First-principles data

* bixbyite diindium trioxide (space group Ia-3, No. 206), N_O-N_O pair, charge +1, spin 1/2, about C2 symmetry, nucleus: O with 4 In at 2.11 to 2.24 Å, 2.92 Å from the atom with the most spin, mean of 2 alike: r2SCAN on HSE06 geometries quadrupole coupling eQVzz/h of ¹⁷O 0.99 MHz, net spin on the atom (in its Voronoi cell) 0.006 electrons
* a-Al2O3 (7.2 OH/nm²), reaction MoCl5 → MoCl4* + Cl* at a full inhibitor layer of ethanol (bound by EtOH + OH* → C2H5O* + H2O; 5.4 per nm²), less one molecule per cell,, 1.11 nm² cell, gas at 10 Pa: transition-state theory on r2SCAN+rVV10 (remark: not checked against measurements; from a constrained structure, not a true saddle; one patch of a glass that a learned potential made; the slab has a lower form; the true top may be higher; with estimated vibrations) log10 of the prefactor of the reaction from the adsorbed state in s⁻¹ (400 °C) 13.2, log10 of the rate constant of the reaction from the adsorbed state in s⁻¹ (400 °C) -2.4
* gaseous FeCl2(CO)4⁺, doublet, cation of: tetracarbonyldichloroiron: ωB97X-D3(BJ) Hirshfeld charge on the Fe atom 0.15 e, Hirshfeld charge on each Cl atom -0.08 e, Hirshfeld charge on each carbonyl ligand 0.25 e, Hirshfeld spin population on the Fe atom 0.86, Hirshfeld spin population on each Cl atom 0.10, Hirshfeld spin population on each carbonyl ligand -0.01
* non-crystalline InGaZnO4, O atom (bonded to 2 In and 2 Ga; 2.79 Å from the defect) at an O vacancy holding one H (charge -1; as H on metal; the missing O was bonded to 1 In, 1 Ga and 1 Zn; nearest metals Ga at 1.8 Å, Zn at 2.1 Å, In at 2.6 Å, Zn at 2.7 Å and Zn at 3.3 Å): r²SCAN (remark: such values missed their lab check; a learned potential made the glass; it may ionize in a larger cell; metals trap two of the electrons, and in HSE06 such forms are almost never as stable as charge +1; includes a lasting rearrangement of the glass) quadrupole coupling C_Q of ¹⁷O 1.87 MHz, field-gradient asymmetry η 0.49
* BaZn2Si2 (space group I4/mmm, No. 139), r2SCAN structure: LAK ballistic conductance per area (across the (001) plane) 0.194 ×10¹⁵ S/m², ballistic conductance per area (across the (100) plane) 0.263 ×10¹⁵ S/m², ballistic conductance per area (across the (110) plane) 0.248 ×10¹⁵ S/m², ballistic conductance per area (across the (101) plane) 0.256 ×10¹⁵ S/m², ballistic conductance per area (across the (111) plane) 0.247 ×10¹⁵ S/m²
* monoclinic hafnium(IV) oxide, H_i-Si_Hf pair, charge -1: r²SCAN Bader charge of O (one atom 3.7 Å from the defect's centre) -1.28 e, Bader charge of O (one atom 3.8 Å from the defect's centre) -1.36 e, Bader charge of O (one atom 4.3 Å from the defect's centre) -1.29 e
* w-aluminium nitride, B_N center, charge -2: r²SCAN distance from B to Al (the 3 nearest Al) 1.93 Å, stretching force constant between B and Al (the 3 nearest Al) 14.7 eV/Å², distance from B to Al (the 4th nearest Al) 1.99 Å, stretching force constant between B and Al (the 4th nearest Al) 10.8 eV/Å², distance from B to Al (the 5th nearest Al) 2.47 Å, stretching force constant between B and Al (the 5th nearest Al) -1.8 eV/Å²
* C at the Σ17(410)[001] STGB in fcc Cu, one solute atom per 0.79 nm²: r²SCAN (remark: only its sign was checked against measurements) Rice-Wang change in the work of separation per solute atom (negative if embrittling) (solute at its most stable site on either fracture surface) -0.05 eV, change in the work of separation per area (solute at its most stable site on either fracture surface) -0.01 J/m²
* unimolecular decomposition of ICN(g) to CI(g) and N(g), parent molecule: cyanogen iodide: ωB97M-V//ωB97X-D3(BJ) (remark: not checked against measurements) bond dissociation energy at 0 K 8.39 eV
* amorphous MoO3 with 4.1 × 10¹⁴ OH/cm² (model of Mo native oxide), reaction butanal → butanal* (bound by its C and its O), 1.46 nm² cell, gas at 10 Pa: transition-state theory on ωB97M-V//r2SCAN+rVV10 (remark: r2SCAN+rVV10 missed its lab check on sticking probabilities; a lower path may exist; one patch of a glass that a learned potential made; with estimated vibrations) log10 of the rate constant of the reaction from the adsorbed state in s⁻¹ (250 °C) 0.2
* thermal atomic layer deposition of Mo on Mo(110) from Mo(C6H6)(CO)3 and N2O, with Mo(C6H6)(CO)3 dosed first, doses: 10 Pa for 2 s then 100 Pa for 10 s, with 5 s purges: a mean-field microkinetic model on r2SCAN+rVV10//rev-vdW-DF2 (worse than guessing on published processes) (remark: this model missed its lab check; the model has no sink for the precursor's carbon, so any that stays limits growth; saturation is unsure, as dense layers rebuild the surface; no growth of Mo, with solid MoO2 favoured; that may be false, as this functional puts deposition too far uphill; the lack of growth may be false, as a ligand can't leave in the model) net Mo growth per cycle (100 °C) 0.00 atoms/nm², net Mo growth per cycle (200 °C) 0.00 atoms/nm²
* an O vacancy in amorphous In-Ga-Zn oxide (In:Ga:Zn = 5:1:6), 162-atom sample no. 1: r²SCAN (remark: a learned potential made the glass; not checked against measurements; the highest saddle's energy is only estimated) long-range migration barrier from the deepest site (charge +2) 1.00 eV
* W(CO)6 adsorbed on bare cubic TaN(100), distorted, coverage 0.65 per nm², intact: vdW-DF2 (remark: may include a relaxation of the slab itself; the thin slab distorts; the surface is metastable, as it has a lower form) shortest bond from adsorbate C to surface Ta 2.06 Å
* gas-phase reaction Ru(EtCp)2 + NH3 → Ru(EtCp)(NH2) + EtCpH: CCSD(T)//PBE0-D3(BJ) (remark: not checked against measurements; the saddle lies below the separated products; the barrier from the reactants' complex may be much higher) activation enthalpy at 298 K (one step, from separated reactants) 230.2 kJ/mol
* RuH2(PF3)_ads → RuH(PF3)_ads + H_ads step on the Ru/Si-terminated surface of CsCl-type RuSi(110): r2SCAN+rVV10//rev-vdW-DF2 (remark: this method puts whole depositions too far uphill) reaction energy (each species adsorbed separately) 0.23 eV
* interstitial O in amorphous In-Zn-O with an In/Zn atomic ratio of 2/1, mean over sites: HISS (remark: a learned potential made the glass; not checked against measurements, and a related check on crystals missed) transition level below conduction band (0/-2) 0.96 eV, transition level above valence band (0/-2) 1.83 eV
* amorphous multicomponent oxide with In, Ga and Zn cations in a mole ratio of 2:1:1, In atom (bonded to 5 O; to 6 O without the defect; 2.28 Å from the defect) at an O vacancy (charge +2; the missing O was bonded to 1 In, 1 Ga and 1 Zn; nearest metals Ga at 2.1 Å, Zn at 2.1 Å, In at 2.3 Å, In at 3.7 Å and In at 3.8 Å): r²SCAN (remark: not checked against measurements; a learned potential made the glass; without the cell's charged background, about 0.2 eV higher per unit of positive charge; with the core hole its sign may differ) initial-state In 1s binding-energy shift (relative to its element's mean in the defect-free film) 0.36 eV, initial-state In 1s binding-energy shift (relative to the same atom without the defect) 0.87 eV
* GaAl7N8 (space group Cm), Mo on Ga's site, an ordered alloy: DD-RSH-CAM (remark: less sure for a partly filled d or f shell) transition level above valence band (+3/+2) 1.37 eV, transition level below conduction band (+3/+2) 4.62 eV, transition level above valence band (+2/+1) 1.93 eV, transition level below conduction band (+2/+1) 4.06 eV, transition level above valence band (+1/0) 4.25 eV, transition level below conduction band (+1/0) 1.74 eV
* Br2 adsorbed on bare Co(0001), coverage 1.19 per nm², reacted: split into 2 × Br (on Co), 1 Br-Br bond opened: rev-vdW-DF2 (remark: the same calculation in r2SCAN+rVV10 missed its lab check) reactive adsorption energy from the gas (negative if exothermic) -4.43 eV
* 1st TS of Sn-O scission in SnO2 wet etching (etchant H2SO4, water solvent, cluster model Sn(OH)3-OSn(OH)3), 3 further explicit waters, etchant at 1 mol/L, its parts already together, a path on which the metal first binds the new group; at this point: Sn-O forms: ωB97M-V/SMD//B3LYP-D4 Sn-O Wiberg bond order (bond to the leaving group) 0.43, intrinsic atomic orbital charge on the central Sn 2.00 e, intrinsic atomic orbital charge on the leaving O -0.86 e, Sn-O Wiberg bond order (forming bond) 0.05
* clean W(110), reaction Hf(NEtMe)4 → Hf(NEtMe)3* + NEtMe* (Hf(NEtMe)4 = tetrakis(ethylmethylamido)hafnium) at a full inhibitor layer of bis(dimethylamino)dimethylsilane (bound by SiMe2(NMe2)2 → SiC4H12N* + C2H6N*; 1.3 per nm²), 1.48 nm² cell: r2SCAN+rVV10 (remark: an unconfirmed saddle; the inhibitors move aside, over an unknown barrier) reacting Hf-N distance at the transition state 2.74 Å, reacting Hf-W distance at the transition state 4.41 Å, reacting N-W distance at the transition state 3.05 Å
* α-cristobalite SiO2(101) with 4.9 Cl per nm², recoil ejection of Cl from the surface, kick along the outward normal to the Cl atom, which has 1 Cl-Si bond to the surface and is outermost, 1.63 nm² cell at 0 K: HSE06 on r2SCAN geometries (remark: not checked against measurements) frozen-atom removal energy (to take neutral Cl far away with every atom frozen) 5.00 eV
* MoOCl2* → MoCl2* + O* on the Si-terminated Mo5Si3(110) surface: r2SCAN+rVV10//rev-vdW-DF2 (remark: this method puts whole depositions too far uphill) reaction energy (each species adsorbed separately) -0.74 eV
* gaseous PF2: PBE0-D3(BJ) P-F distance (centre to ligand) 1.585 Å, intrinsic atomic orbital charge on the central P 0.98 e, Bader charge on the central P 1.62 e